LAK run on h-Al2Ti, relaxed using the r2SCAN functional, a the shortest axis and b the longest finished: ballistic conductance per unit area across the (001) plane = 0.331 ×10¹⁵ S/m², ballistic conductance per unit area across the (100) plane = 0.471 ×10¹⁵ S/m², ballistic conductance per unit area across the (010) plane = 0.399 ×10¹⁵ S/m², ballistic conductance per unit area across the (110) plane = 0.458 ×10¹⁵ S/m², ballistic conductance per unit area across the (101) plane = 0.423 ×10¹⁵ S/m², ballistic conductance per unit area across the (011) plane = 0.339 ×10¹⁵ S/m²
rev-vdW-DF2 run on Ru(chd)(CO)3 adsorbed on Ru(10-15), chd: 1,3-cyclohexadiene (remark: this method missed its lab check; some starts fell apart, so it may be short-lived) finished: chemisorption or physisorption energy (negative if bound) = -4.08 eV, energy of formation from Ru(s), CH4(g), H2O(g) and H2(g) = 7.94 eV
DFT (r2SCAN) run on amorphous gallium zinc oxide with an atomic Ga:Zn ratio of 1:1, 36 Ga atoms, pristine structure from quench run 1 (remark: such values missed their lab check; a learned potential made the glass) finished: overall mean magnitude of the ⁷¹Ga NMR quadrupolar coupling C_Q = 15.8 MHz, average magnitude of C_Q(⁷¹Ga) for the 30 Ga atoms bonded to 4 O = 15.9 MHz, average magnitude of C_Q(⁷¹Ga) for the 6 Ga atoms bonded to 5 O = 15.2 MHz
HSE06 (relaxed in HSE06) run on O vacancy in amorphous In–Zn–O with a cation ratio In:Zn of 1:5, sample #4, 150 atoms (remark: a learned potential made the glass; not checked against measurements; the highest saddle's energy is only estimated) finished: effective long-range hopping barrier with the deepest site as energy zero, charge +2 = 1.21 eV
PW6B95-D3(BJ)//ωB97X-D3(BJ) run on gas-phase reaction MoF6 + cyclo[CH2SiH2CH2SiH2] → Mo(CH2SiH2CH2SiH2F)F5, second reactant: a molecular model of a carbosilane ring of two Si; surface modeled: a low-k organosilicate (remark: not checked against measurements) finished: ΔH_r(T = 298 K) = -113.1 kJ mol⁻¹
hybrid DFT (HSE06) run on diamond cubic silicon (Fd-3m, cubic), substitutional vanadium impurity, net magnetization 1 μB (q = 0), 2 μB (q = -1) (remark: the spin is unsure) finished: configuration coordinate displacement ΔQ for the 0/-1 transition = 0.66 amu^½ Å, largest atom displacement on changing charge state, 0/-1 = 0.03 Å
ωB97X-D3(BJ) run on gas-phase addition reaction of OsO4 with SiH4 giving OsO3(SiH3)(OH) (remark: a species has a lower, rearranged form) finished: q(Os) (Hirshfeld, product) = 0.75 e
DFT (r2SCAN) run on C substituting for Si at the coincidence interface of tetragonal MoSi2(110) with β-Si3N4(0001), solute replacing the most open Si atom, one per 0.53 nm², 3:1 surface-cell coincidence, 29.9° rotation, strain on Si3N4 3.1% and 2.8% (remark: not checked against measurements; an idealized interface, with no sites tried inside the Si3N4; the solute relaxes over 1 Å off that site) finished: energy change on moving the solute from a substitutional site in bulk MoSi2 to the segregation site = -1.89 eV
HSE06 ΔSCF on r²SCAN+rVV10 geometries run on silanol-terminated SiO2 (α-cristobalite, (101) face) with 4.9 single ≡Si–OH sites per nm², N atom (in H3N2Ru; bonded to H, N and Ru; accepting an H bond from O) of the adsorbed product of the step O-Ru(C5H5)* + N2H4 → O-Ru(NHNH2)* + CpH (earlier: RuCp2 binds at O-H and loses Cp as CpH), adsorbed at a surface density of 0.61 × 10¹⁴ per cm² (remark: not checked against measurements; the product may have lower forms) finished: N 1s binding energy shift relative to N bonded to 2 H and N in gas-phase N2H4 = -0.63 eV
RPBE//rev-vdW-DF2 run on decomposition of adsorbed BH2OC(CF3)(CHC(CF3)(O)) to adsorbed hfac and BH2 on Rh(211), hfac: hexafluoroacetylacetonate finished: forward activation barrier from the adsorbed reactant = 0.93 eV, E_TS − E(gas-phase reactant) = 0.34 eV
PW6B95-D3(BJ)//ωB97X-D3(BJ) run on MoO2Br2 + SiCl3 → MoO2Br + SiBrCl3 (abstraction, gas phase) (remark: the same calculation in ωB97M-V missed its lab check on transition metals' reaction enthalpies) finished: ΔH_r(T = 298 K) = -28.0 kJ mol⁻¹
r²SCAN+rVV10 run on amorphous Al2O3 surface bearing 7.2 OH groups per nm², reaction O-H* + Ru(EtCp)(NC4H4) → O-Ru(EtCp)* + pyrrole (Ru(EtCp)(NC4H4) = (ethylcyclopentadienyl)(pyrrolyl)ruthenium), simulation cell cross-section 1.11 nm² (remark: not checked against measurements; one patch of a glass that a learned potential made; the slab has a lower form) finished: adsorbed-product state energy with respect to the isolated reactants = -0.42 eV, ΔE_r for non-interacting reactants going to non-interacting products = -0.26 eV, desorption energy of the gaseous by-product = 0.16 eV
harmonic transition-state theory on r²SCAN+rVV10//rev-vdW-DF2 run on splitting of adsorbed cyclo[C(CH2CH3)(SiCl)CHCHCHCH] into surface-bound ethylcyclopentadienyl and SiCl on the nickel-terminated (100) face of δ-phase Ni2Si (lattice constants b < a < c) (remark: the same calculation in rev-vdW-DF2 missed its lab check on barriers; a lower path, on which other bonds change too, may exist) finished: log10 k_fwd (s⁻¹) at 200 °C = 4.2, log10 k_fwd (s⁻¹) at 300 °C = 5.7, log10 k_fwd (s⁻¹) at 400 °C = 6.8, log10 of the reverse reaction rate per site in s⁻¹ at unit coverages and 300 °C = 2.7
PBEsol ΔSCF on r²SCAN+rVV10 geometries run on gaseous (N,N'-diisopropylacetamidinato)copper dimer ([Cu(iPr-amd)]2), N atom (bonded to 2 C and Cu; one of 4 alike), isolated molecule (remark: its lab check passed, but lacked some of these elements) finished: N 1s core-electron binding energy (CEBE) relative to vacuum after calibration to a single measured line = 403.17 eV, N 1s XPS peak shift in binding energy, referenced to N with 3 bonded H neighbours in NH3 vapour = -2.35 eV
r²SCAN+rVV10//rev-vdW-DF2 run on the reaction HCO* → CO* + H* on Mo(111) (remark: the same calculation in rev-vdW-DF2 missed its lab check) finished: forward activation barrier from the adsorbed reactant = 0.10 eV
dielectric-dependent range-separated hybrid r²SCAN run on silver ad-atom on a single freestanding sheet of 2H-phase WSe2 finished: most stable charge state for E_F at midgap = 0.00 e, most positive stable charge state = 1 e, minimum stable defect charge q_min = -1 e